monoclinic ScO2 (C2/m) / DD-r²SCANH / calculated band gap: 6.15 eV
InAlAsSb (Pmm2), at 1 GPa / DFT (LDA) (remark: doubtful: the gap is so narrow that the bands may be crossed or inverted) / calculated band gap: 0.14 eV
hexagonal KNbSe2 (P6_3/mmc) / PBEsol+DMFT / calculated band gap: 0.83 eV
wolframite InTaO4 (P2/c) / SOGGA / calculated band gap: 3.62 eV
rhombohedral Cu2Pb3Se2Te3 (R3m) / DFT (LDA) / calculated band gap: 0.00 eV
KGaSe2 (C2/c), +2.4% biaxial strain in the (001) plane, other dimensions held / DFT (LDA) / calculated band gap: 2.19 eV
orthorhombic HfTaCN (Pmma) / HISS / calculated band gap: 0.00 eV
monoclinic K3Sc3TeSe5 (Cm) / DFT-HSE06 / calculated band gap: 2.16 eV